Calculated properties

Ru–ring bond cleavage in Ru(cyclo[CCH2CH2CHCHCH2CH2CH])(CH2CHCH2)2* on Ru(0001) to give adsorbed Ru(CH2CHCH2)2 and adsorbed cyclo[CCH2CH2CHCHCH2CH2CH]; optB88-vdW//rev-vdW-DF2 (remark: the same calculation in rev-vdW-DF2 missed its lab check; the barrier may be far too high, as the path may not begin at the reactant's lowest pose); intrinsic activation energy of the surface step, from the adsorbed reactant: 0.69 eV
H_i in a-In-Ga-Zn-O (In:Ga:Zn = 2:1:2), site average; HSE06 + transition-state theory with r²SCAN prefactors (remark: a learned potential made the glass; not checked against measurements; in r2SCAN it would probably ionise first at some sites); log10(k/s⁻¹) of the lowest-barrier metal-to-metal H hop at 100 °C, q = -1: 1.7; log10(k/s⁻¹) of the lowest-barrier metal-to-metal H hop at 250 °C, q = -1: 5.0; log10(k/s⁻¹) of the lowest-barrier metal-to-metal H hop at 400 °C, q = -1: 6.8
oxygen vacancy (V_O) in amorphous gallium zinc oxide with Ga:Zn = 2:1, N = 168 atoms, sample 8; HSE06 (remark: a learned potential made the glass; not checked against measurements; the RPA puts such levels lower in energy; corrected for the glass's own relaxation); depth of the thermodynamic transition level ε(+2/0) below the CBM, using the most stable site for each charge: 0.50 eV
HfZrO4 (Pc), Si on Hf's site, polar orthorhombic phase, Hf and Zr in alternate (001) planes, charge -1, spin 1/2, about C1 symmetry, nucleus: Zr with 7 O at 2.09 to 2.29 Å, 3.34 Å from the atom with the most spin; PBEsol on HSE06 geometries (remark: the isotropic part lacks core polarization); axial hyperfine parameter b of ⁹¹Zr (defined by A∥ = a + 2b): -0.90 MHz
reaction of [Ta(O2)(OH)3(H2O)2] with H2O2 in water to give [Ta(O2)2(OH)(H2O)3] and H2O, ligand, in any protonation state: peroxide; ωB97M-V/SMD//B3LYP-D4 with 12 explicit outer waters (remark: not checked against measurements, and ωB97M-V/SMD's mean absolute error on binding constants is 1.8 log units); base-10 logarithm of the equilibrium constant at 25 °C: 5.8; standard Gibbs free energy change for the reaction at 25 °C: -33.1 kJ/mol
polar o-Hf0.5Zr0.5O2 with 12.5% of the cations replaced by Fe and 3.12% of the O sites left vacant as compensation, 0 GPa, Hf14Zr14Fe4O62 quasirandom supercell, single configuration; HSE06 (remark: not checked against measurements); calculated band gap (counting any defect levels): 3.65 eV
H_i defect in amorphous In-Ga oxide, cation ratio In:Ga = 1:2, number of atoms: 180, sample index: 1, Fermi level: CBM, reference: ½H2; DD-PBE0 (remark: a learned potential made the glass; not checked against measurements; includes a lasting rearrangement of the glass); minimum formation energy across sites in the -1 charge state (O–H configuration with two electrons trapped nearby): -0.68 eV
aqueous conversion of [Ni(NH3)5(H2O)]²⁺ (octahedral, triplet) to [Ni(NH3)5]²⁺ (square pyramidal, triplet), balancing H2O in the liquid state; LC-ωPBE-D3(BJ)/SMD//B3LYP-D4 with no outer waters (remark: not checked against measurements); standard free energy change ΔG° at 25 °C: 6.9 kJ/mol
O-site N dopant in low-density a-InGaZnO4 (5.24 g/cc), O site originally coordinated by two Zn at 1.86 and 1.89 Å and one In at 2.05 Å; r²SCAN (remark: a learned potential made the glass; not checked against measurements, and a related check on crystals missed; a single hole may be bound too weakly; one site in one model); E_CBM - E(0/+1): 1.33 eV; E_CBM - E(-1/0): 0.53 eV; E(0/+1) - E_VBM: 0.13 eV; E(-1/0) - E_VBM: 0.93 eV
amorphous multicomponent oxide with In, Ga and Zn cations in a mole ratio of 1:3:6, O atom (neighbours Ga at 1.81 Å (which has 4 O), Zn at 1.88 Å (4 O), Zn at 1.91 Å (4 O); 2.96 Å from the defect) at an O vacancy (charge +2; the missing O was bonded to 1 Ga and 3 Zn; nearest metals Zn at 2.0 Å, Zn at 2.5 Å, Zn at 2.7 Å, Ga at 2.8 Å and Ga at 3.1 Å); r²SCAN with a full core hole (remark: such values missed their lab check; a learned potential made the glass; includes a lasting rearrangement of the glass); change in oxygen K-edge X-ray absorption onset energy from that of the same atom without the defect: -0.52 eV; O K-edge absorption centroid shift relative to the same atom without the defect: 0.38 eV
Ag (Fm-3m), O bound to a monovacancy, nearest neighbors of O: 4 Ag; r²SCAN+rVV10 on rescaled r²SCAN geometries (remark: not checked against measurements); interstitial O–vacancy binding energy without zero-point correction (positive = attractive): 0.51 eV; trapping energy of interstitial oxygen at the vacancy (positive if trapping is favourable, including r2SCAN zero-point energy): 0.54 eV
bare Mo(110) surface, H2O adsorbed on a full inhibitor layer of acetylacetone (enol) (bound by Hacac → C5H7O2* + ½ H2; 3.3 per nm²), slab cell with a surface area of 1.54 nm²; optB88-vdW//r²SCAN+rVV10 (remark: r2SCAN+rVV10 missed its lab check on layers' densities and losses; includes a rearrangement of the surface; the reference surface relaxed to a lower form); molecular adsorption energy (negative if bound): -0.22 eV
monoclinic HfO2 (P21/c), As on O's site, on the O site with 3 Hf neighbours at a mean 2.08 Å, net spin 0 μB at charge +3 and 1 μB at charge +2, in a metastable form at charge +3; HISS (remark: it has rearranged away from the named sites; one charge is never the lowest (negative U); such values missed their lab check); full width at half maximum of the emission band at 0 K for electron capture at charge +3: 0.45 eV
CH2 on Ir(111) precovered with 0.25 ML O in fcc sites, (2×2) cell, coverage 0.98 × 10¹⁴ cm⁻², molecular state; RPBE (remark: not checked against measurements; partly dissociated, with a bond stretched by over 18%; at best metastable, as a reacted form is lower in r2SCAN+rVV10); adsorption energy (negative if bound): -3.57 eV
TiN (Fm-3m), cobalt diffusing by the vacancy mechanism, occupying the N lattice site, associated with a missing N atom; HSE06 on r²SCAN geometries (remark: not checked against measurements; a hybrid on so coarse a k-mesh is unreliable in a metal; activation energies built on it missed their lab check); Em (3D): 2.46 eV
SiCl2F2 adsorbed on Co/Si-terminated CoSi(100); rev-vdW-DF2 (remark: this method missed its lab check; an adsorbed state has a lower form, perhaps behind a barrier); adsorption energy E_ads (negative = bound): -0.51 eV; formation energy with HF(g), SiH4(g), HCl(g) and H2(g) as reference species: -4.64 eV